Calculated properties

With r2SCAN, we obtain for cubic YHO (F-43m) a mean atomic volume of 12.2 Å³/atom.
With r2SCAN+rVV10, we obtain for Tl3YBr6 (P21/c) a volumetric mass density of 5.69 g/cm3, an E<sub>hull</sub> (compound itself excluded from the hull) of 26 meV per atom and an atomisation energy per atom of 3.46 eV/atom.